Crystal & Symmetry & Method & States at the Fermi level [per eV per atom] \\
\hline
Zn11MgSr & #12 & r2SCAN & 0.26 \\